Computed values

When the reaction Si-O + HBr → Si-Br + H-O of one molecule with one Si-O bond in organosilicate glass (SiCOH) with two methyl groups to three Si (modelled as Si27C18O45H54) (at one 1.65 Å bond picked for a low transition state, with the attacked Si bonded to 3 O and 1 C, and the leaving O to 2 Si at an angle of 127° to the bond) is calculated with rev-vdW-DF2 on r²SCAN+rVV10 geometries (remark: not checked against measurements; the glass is a bond-switching model), the energy of the unreacted molecule adjacent to the bond vs. the isolated molecule and guest-free glass is -0.06 eV. We ran rev-vdW-DF2 on r²SCAN+rVV10 geometries on the reaction Si-CH3 + NH3 → Si-NH2 + CH4 of one molecule with one Si-CH3 bond in amorphous Si40C44H60 (SiC:H, [H] = 42 at.%) (attack at Si in 4-fold C coordination, breaking a typical 1.89 Å bond to C, which has 3 H and 1 Si nearest neighbors and bond angles of 104°, 109° and 122° with that bond) (remark: not checked against measurements; the glass is a bond-switching model) and found that its energy of the unreacted molecule adjacent to the bond vs. the isolated molecule and guest-free glass is -0.30 eV. When the reaction Si-C + H2O → Si-OH + H-C of one molecule with one Si-C bond in amorphous hydrogenated silicon carbonitride (a-SiCN:H) containing 39 at.% hydrogen (Si$_{36}$N$_{22}$C$_{28}$H$_{54}$ model) (one typical bond, r = 1.89 Å, θ(Si–C–X) = 107°/110°/115°, nearest neighbors of attacked Si: 3 N and 1 C, of leaving C: 2 H and 2 Si) is calculated with r²SCAN on r²SCAN+rVV10 geometries (remark: not checked against measurements; the glass is a bond-switching model), the energy of the unreacted molecule adjacent to the bond vs. the isolated molecule and guest-free glass is -0.28 eV. When the reaction Si-O + H2O → Si-OH + H-O of one molecule with one Si-O bond in Si30C10O55H30 supercell representing OSG (SiCOH) with 1 terminal methyl per 3 Si (for one representative 1.62 Å Si–O bond, attacked Si coordinated by 4 O, leaving O by 2 Si, Si–O–Si angle 132°) is calculated with rev-vdW-DF2 on r²SCAN+rVV10 geometries (remark: not checked against measurements; the glass is a bond-switching model), the energy of the unreacted molecule adjacent to the bond vs. the isolated molecule and guest-free glass is -0.42 eV. When the reaction Si-F + H2O → Si-OH + HF of one molecule with one Si-F bond in 7 at.% F-doped silica glass (SiOF) modeled as Si36F8O68 (for one representative 1.58 Å bond, attacked Si with Si–F 1.58 Å and Si–O 1.60, 1.61 and 1.61 Å, leaving F bonded to 1 Si) is calculated with rev-vdW-DF2 on r²SCAN+rVV10 geometries (remark: not checked against measurements; the glass is a bond-switching model), the energy of the unreacted molecule adjacent to the bond vs. the isolated molecule and guest-free glass is 0.13 eV. When the reaction Si-O + H2O → Si-OH + H-O of one molecule with one Si-O bond in amorphous Si44O66 (SiOₓ, x = 1.5) (for one representative 1.6 Å Si–O bond, attacked Si coordinated by 4 O, leaving O by 2 Si, Si–O–Si angle 156°) is calculated with rev-vdW-DF2 on r²SCAN+rVV10 geometries (remark: not checked against measurements; the glass is a bond-switching model), the energy of the unreacted molecule adjacent to the bond vs. the isolated molecule and guest-free glass is 0.09 eV.